Calculated properties

Task: estimate the r2SCAN+rVV10 result for a surface O atom (bonded to H and Si; donating an H bond to O; 2.5 Å below the adsorbate-free surface's top heavy atom) beside reacted EtCOOH (split into C3H5O2 (on Si) and H (on O)) on amorphous SiO2 after drying, with 1.4 free OH/nm² and exposed, strained Si centers (coverage 0.69 per nm²) (remark: one small patch, and a learned potential made the glass; the surface is metastable, as it has a lower form; other products may be lower).
Answer: bond length O-H 0.97 Å, bond length O-Si 1.61 Å and hydrogen-bond length from H to its acceptor (donated to O) 1.73 Å